Calculated properties

Q: What does HSE06 hybrid DFT give for Fe on Ga's site next to P on N's site in wurtzite GaN (P63mc) (charge 0, spin 5/2, about C3v symmetry, nucleus: Ga with 4 N at 1.93 to 1.96 Å, 2.94 Å from the atom with the most spin, mean of 3 alike) (remark: the isotropic part lacks core polarization)?
A: The principal ⁶⁹Ga hyperfine value (smallest in size) is 5.22 MHz, the principal ⁶⁹Ga hyperfine value (middle in size) is 6.16 MHz and the principal ⁶⁹Ga hyperfine value (largest in size) is 8.33 MHz.